Within HSE06, the rubidium potassium zinc germanide RbKZnGe (Amm2) is found to have a calculated widest band gap in the vicinity of the Fermi level of 0.814 eV and a calculated E_LUMO − E_HOMO of 0.814 eV.